Q: What does r²SCAN give for an O atom (of a hydroxyl; neighbours Ga at 1.92 Å (which has 4 O), Ga at 1.96 Å (4 O); H at 0.967 Å; 0.97 Å from the defect) at an O vacancy holding two H (charge +2; as one H on metal and a hydroxyl; the missing O was bonded to 2 In and 1 Ga; nearest metals Ga at 1.7 Å, In at 2.0 Å, In at 2.4 Å, Ga at 3.3 Å and Zn at 3.8 Å) in amorphous InGaZnO4 with a low mass density of 4.75 g cm⁻³ (remark: such values missed their lab check; a learned potential made the glass)?
A: The ¹⁷O quadrupole coupling constant (C_Q) is 8.11 MHz and the electric-field-gradient (EFG) asymmetry η is 0.67.

Q: What does LAK on r2SCAN geometries give for an O atom (bonded to 3 In and 1 Zn; 3.46 Å from the defect) at interstitial H (charge +1; as a hydroxyl; nearest metals In at 2.4 Å, In at 2.7 Å, In at 2.8 Å, In at 2.9 Å and In at 3.3 Å) in In-Zn-O in the amorphous phase (In:Zn at. ratio 2:1) (remark: such values missed their lab check; a learned potential made the glass)?
A: The ¹⁷O quadrupole coupling constant (C_Q) is -1.47 MHz.